tetragonal CaKAs [P4/nmm, No. 129], neutral V$_\text{K}$, pure-element reservoirs, 24-atom supercell
functional: HSE06
remark: doubtful: it includes the strain energy of another functional's geometry
formation enthalpy: 2.2 eV

orthorhombic ordered In$_{0.75}$Ga$_{0.25}$P [I2$_1$2$_1$2$_1$, No. 24], neutral V$_\text{In}$ (site 2 of 3), pure-element reservoirs, 32-atom supercell
functional: PBEsol+D3(BJ)
remark: doubtful: it includes the strain energy of another functional's geometry
formation enthalpy: 4.2 eV

trigonal ordered InP$_{0.75}$As$_{0.25}$ [P3m1, No. 156], neutral V$_\text{In}$ (site 4 of 4), pure-element reservoirs, 32-atom supercell
functional: mBEEF
remark: doubtful: it includes the strain energy of another functional's geometry
formation enthalpy: 4.5 eV

rhombohedral ZrLa$_6$O$_{12}$ [R$\bar{3}$, No. 148], neutral V$_\text{O}$ (next to 1 Zr), pure-element reservoirs, 38-atom supercell
functional: PBEsol
formation enthalpy: -0.2 eV

Sr2Pt4GaAl3 [P-4m2], neutral Pt-on-Al antisite (4-fold site), 30-atom cell, from the pure elements
functional: HSE06
remark: doubtful: it includes the strain energy of another functional's geometry
formation enthalpy: 0.7 eV

monoclinic Sn$_5$CdSe$_6$ [C2/m, No. 12], neutral Sn$_\text{Se}$ (site 2 of 2), pure-element reservoirs, 36-atom supercell
functional: HSE06
formation enthalpy: 1.8 eV

trigonal ordered Hf$_{0.8}$Zr$_{0.2}$Se$_{1.6}$Te$_{0.4}$ [P3m1, No. 156], neutral V$_\text{Se}$ (site 5 of 8), pure-element reservoirs, 45-atom supercell
functional: rVV10
formation enthalpy: 3.1 eV

Hf2TaSe4Te2 [P3m1], neutral Se vacancy (site 2 of 4), 36-atom cell, from the pure elements
functional: r²SCAN+D3(BJ)
formation enthalpy: 4.3 eV

monoclinic Nb$_2$TaC$_3$ [C2/m, No. 12], neutral V$_\text{Nb}$ (site 3 of 3), pure-element reservoirs, 36-atom supercell
functional: r2SCAN
formation enthalpy: 4.1 eV

orthorhombic Zn$_2$Mg$_2$CsAs$_3$ [Pmmm, No. 47], neutral V$_\text{Mg}$, pure-element reservoirs, 32-atom supercell
functional: r²SCAN+D3(BJ)-ATM
formation enthalpy: 3.1 eV

monoclinic Ru$_5$Ta [C2/c, No. 15], neutral V$_\text{Ta}$, 36-atom cell, Ru-rich growth conditions
functional: WC
remark: doubtful: it includes the strain energy of another functional's geometry
formation enthalpy: 3.3 eV

Y4Ni2InSn4 [P-1], neutral In interstitial, 33-atom cell, from the pure elements
functional: r²SCAN+rVV10
formation enthalpy: 1.6 eV

Ti3WAl2C2 [P3m1], neutral C vacancy (next to 6 Ti), 32-atom cell, from the pure elements
functional: mBEEF
remark: doubtful: it includes the strain energy of another functional's geometry
formation enthalpy: 3.0 eV

tetragonal AlIr$_2$NbSr [I$\bar{4}$m2, No. 119], neutral Al$_\text{Nb}$, pure-element reservoirs, 25-atom supercell
functional: r2SCAN
formation enthalpy: -0.7 eV

orthorhombic Si$_6$CGe$_5$ [C222, No. 21], neutral O$_\text{i}$, pure-element reservoirs, 24-atom supercell
functional: SCAN
remark: doubtful: it includes the strain energy of another functional's geometry
formation enthalpy: -2.2 eV

AgAl7 [P4/mmm], neutral Al vacancy (site 1 of 4), 32-atom cell, Al-rich
functional: PET-MAD-S 1.6 (machine-learned potential)
formation enthalpy: 0.7 eV

monoclinic Sc$_8$C$_2$O [C2/m, No. 12], neutral V$_\text{C}$, pure-element reservoirs, 33-atom supercell
functional: PBEsol
formation enthalpy: 1.8 eV

orthorhombic TaKO$_3$ [Cmmm, No. 65], neutral V$_\text{O}$ (site 2 of 3), pure-element reservoirs, 40-atom supercell
functional: MACE-MPA-0 (machine-learned potential)
formation enthalpy: 5.4 eV

AsS2, neutral S vacancy (next to 2 As) in a sheet, 30-atom cell, S-rich
functional: vdW-DF-C09
remark: doubtful: it includes the strain energy of another functional's geometry
formation enthalpy: 1.0 eV

rhombohedral ScY$_3$La$_3$Se$_8$ [R$\bar{3}$m, No. 166], neutral V$_\text{La}$, pure-element reservoirs, 30-atom supercell
functional: PET-OMat-S (machine-learned potential)
formation enthalpy: 1.6 eV

monoclinic ordered In$_{0.5}$Al$_{0.5}$P$_{0.375}$As$_{0.625}$ [Cm, No. 8], neutral As$_\text{P}$ (next to 3 Al and 1 In), pure-element reservoirs, 32-atom supercell
functional: PBEsol+D3(BJ)
remark: doubtful: it includes the strain energy of another functional's geometry
formation enthalpy: 0.1 eV

monoclinic Ti$_7$CN$_6$ [C2/m, No. 12], neutral V$_\text{Ti}$ (site 3 of 4), pure-element reservoirs, 42-atom supercell
functional: LDA
remark: doubtful: it includes the strain energy of another functional's geometry
formation enthalpy: 4.2 eV

Sc4Rh2CoPd [R-3m], neutral Co-on-Pd antisite, 32-atom cell, from the pure elements
functional: MACE-MPA-0 (machine-learned potential)
formation enthalpy: 1.1 eV

monoclinic Sn$_3$Si$_4$C$_3$ [Cm, No. 8], neutral V$_\text{Sn}$ (site 1 of 3), pure-element reservoirs, 30-atom supercell
functional: N12
remark: doubtful: it includes the strain energy of another functional's geometry
formation enthalpy: -0.8 eV